First-principles data

Y<sub>2</sub>FeRh<sub>5</sub>B<sub>2</sub> in P4/mbm
functional: r²SCAN
shortest Rh–B distance: 2.24 Å
shortest Fe–Rh distance: 2.68 Å
shortest Y–B distance: 2.70 Å

Ce<sub>2</sub>RuAl in P6<sub>3</sub>cm
functional: r²SCAN
bulk modulus under hydrostatic loading: 52.4 GPa

TiVFe<sub>2</sub> in Fm-3m
functional: r²SCAN
shortest Ti–Fe distance: 2.57 Å
shortest V–Fe distance: 2.57 Å

Tl2H2S in C2/m
functional: r²SCAN+rVV10
calculated E<sub>gap</sub>: 1.30 eV